First-principles data

We ran HSE06+D3 on Mg<sub>2</sub>P<sub>2</sub>Se<sub>6</sub> (#148) and found that its energy of formation is -0.73 eV/atom.

When BaAg2Hg2S4 (Pccm) is calculated with r²SCAN+rVV10, the energy of formation is -0.62 eV/atom.

We ran HSEsol on NbS<sub>4</sub> (#2) and found that its energy of formation is -0.78 eV/atom.

When sodium niobium oxide (#167) is calculated with PBE, the energy of formation is -2.49 eV/atom. As measured, NaNbO3 (orthorhombic, Pbcm) has a formation enthalpy of -1287 kJ/mol (298 K).

We ran r2SCAN on LiZn<sub>2</sub>InSe<sub>4</sub> (#7) and found that its energy of formation is -0.94 eV/atom.

When rubidium ferrite (#61) is calculated with r²SCAN+U, the energy of formation is -1.78 eV/atom.

When LiTl<sub>2</sub>CrCl<sub>6</sub> (#164) is calculated with r²SCAN+U, the energy of formation is -1.49 eV/atom.

We ran r2SCAN on Ba<sub>2</sub>SrSb<sub>2</sub> (#156) and found that its energy of formation is -1.26 eV/atom.

When LaSb3F12 (Cm) is calculated with r²SCAN+D3, the energy of formation is -2.95 eV/atom.

When YZn3N3 (R3m) is calculated with HSE06, the energy of formation is -0.51 eV/atom.

When GeH<sub>2</sub>F<sub>2</sub> (#42) is calculated with rev-vdW-DF2, the energy of formation is -1.21 eV/atom.

We ran PBE on CsTlSrTe<sub>3</sub> (#63) and found that its energy of formation is -0.93 eV/atom.